crystal & symmetry & theory & undoped conductivity over relaxation time (best conducting, 300 K) [×10¹⁸ per Ω m s] & undoped conductivity over relaxation time (best conducting, 600 K) [×10¹⁸ per Ω m s] & undoped conductivity over relaxation time (best conducting, 900 K) [×10¹⁸ per Ω m s] & undoped conductivity over relaxation time (second, 300 K) [×10¹⁸ per Ω m s] & undoped conductivity over relaxation time (second, 600 K) [×10¹⁸ per Ω m s] & undoped conductivity over relaxation time (second, 900 K) [×10¹⁸ per Ω m s] \\
\hline
monoclinic Y$_2$ScIn$_3$Te$_6$ & C2/m & HSE06+SOC & 1.5 & 3.9 & 6.8 & 1.5 & 3.7 & 6.4 \\